{"compound": "reaction Ru(C2H5)Cl(CO)3* + H* → RuCl(CO)3* + C2H6* on the Al/Ru-terminated RuAl(110) surface", "method": "r2SCAN+rVV10//rev-vdW-DF2", "remark": "this method puts whole depositions too far uphill; a ligand is bound by another atom than usual; the slab's lower magnetic state isn't used", "reaction energy at infinite separation of the adsorbed species [eV]": 0.05}